unpassivated germanium (100) in the p(2×2) tilted-dimer structure, O atom (in ClMoO2; bonded to Mo) of the adsorbed product of the step MoO2Cl2 → MoO2Cl* + Cl*, surface coverage 0.78 nm⁻² by r2SCAN on r2SCAN+rVV10 geometries (remark: the product may have lower forms) => Bader charge of O (ground state) -0.81 e